Calculated properties

GaFeSm3S7 (P63) was studied in DFT (r2SCAN), where its mean spins with what they induce (Fe) equals 3.89 μB.
MgZnPdF6 (P-31c) was studied in DFT (r2SCAN), where its mean spins with what they induce (Pd) equals 2 μB.
Within r2SCAN+U, CoGe2F6 (C2/c) is found to have a mean spins with what they induce (Co) of 3 μB.
Hf2Cr3Si (R-3m) was studied in DFT (r2SCAN) (remark: With all its spins parallel, the crystal lies 4.5 meV per spin above this order in r2SCAN, which is far less than in the model. So its spins don't follow the model, and none of these values can be relied on), where its mean spins with what they induce (Cr) equals 0.77 μB.
YTiSi2O7 (C2) was studied in r2SCAN+U, where its mean spins with what they induce (Ti) equals 1 μB.
Within DFT (r2SCAN), Mg14NiCrO16 (Pmmm) is found to have a mean spins with what they induce (Ni) of 1.74 μB and a mean spins with what they induce (Cr) of 3.76 μB.
Na2LiIrO4 (P2/m) was studied in DFT (r2SCAN), where its mean spins with what they induce (Ir) equals 2 μB.
Within DFT (r2SCAN), ReIn6O12 (R-3) is found to have a mean spins with what they induce (Re) of 1 μB.
Pb3FeF9·H2O (P-1) was studied in r2SCAN+U, where its mean spins with what they induce (Fe) equals 5 μB.
Within DFT (r2SCAN), BiPtBa (P63/mmc) is found to have a mean spins with what they induce (Pt) of 0.25 μB.
Within DFT (r2SCAN), Ir2MnZr3 (P4/mmm) (remark: With all its spins parallel, the crystal lies 17 meV per spin above this order in r2SCAN, which is far more than in the model. So its spins don't follow the model, and none of these values can be relied on) is found to have a mean spins with what they induce (Mn) of 2.56 μB.
CoKO2 (P4/nmm) was studied in DFT (r2SCAN), where its mean spins with what they induce (Co) equals 3.78 μB.
Within r2SCAN+rVV10, RuBrF3 (Cmmm) is found to have a mean spins with what they induce (Ru) of 2 μB.
Within DFT (r2SCAN), MoThB4 (Cmmm) is found to have a mean spins with what they induce (Mo) of 0.34 μB.
Within r2SCAN+rVV10, Mg4MnTe5 (I-4) is found to have a mean spins with what they induce (Mn) of 5 μB.
CsEuB3H12 (P21212) was studied in r2SCAN+U, where its mean spins with what they induce (Eu) equals 7 μB.
FeSe2O6 (P21/c) was studied in r2SCAN+U, where its mean spins with what they induce (Fe) equals 4 μB.
Within DFT (r2SCAN), Ti2GdNaO6 (Pmn21) is found to have a mean spins with what they induce (Gd) of 7 μB.
Within DFT (r2SCAN), CrSbS4 (C2/m) is found to have a mean spins with what they induce (Cr) of 2.91 μB.
GdKTe2 (R-3m) was studied in r2SCAN+rVV10, where its mean spins with what they induce (Gd) equals 7 μB.
Within r2SCAN+U, NH4NaMnP2O7·3H2O (Cc) is found to have a mean spins with what they induce (Mn) of 5 μB.
Within DFT (r2SCAN), OsPtBaO6 (P312) is found to have a mean spins with what they induce (Os) of 1.98 μB.
FeNb2Si2 (Immm) was studied in DFT (r2SCAN), where its mean spins with what they induce (Fe) equals 1.82 μB.
Hg2KRb3F9 (P-3m1) was studied in DFT (r2SCAN), where its mean spins with what they induce (Hg) equals 0.35 μB.
AgRuS2O8 (C2/m) was studied in DFT (r2SCAN), where its mean spins with what they induce (Ru) equals 1 μB.
Within DFT (r2SCAN), NiAsO2 (R-3m) is found to have a mean spins with what they induce (Ni) of 1.71 μB.
Zr3Mn2Cu (P4/mmm) was studied in DFT (r2SCAN), where its mean spins with what they induce (Mn) equals 2.34 μB.
Within r2SCAN+U, Zn2CoF6 (C2/c) is found to have a mean spins with what they induce (Co) of 3 μB.
Within r2SCAN+U, NiAg2SrF6 (P21/c) is found to have a mean spins with what they induce (Ni) of 2 μB.
Within r2SCAN+U+rVV10, Rb2NaCrCl6 (Fm-3m) is found to have a mean spins with what they induce (Cr) of 3 μB.
FeNiAl12 (Amm2) was studied in DFT (r2SCAN), where its mean spins with what they induce (Fe) equals 0.15 μB.
GdMnTeO6 (C2/c) was studied in r2SCAN+U, where its mean spins with what they induce (Gd) equals 7 μB and its mean spins with what they induce (Mn) equals 4 μB.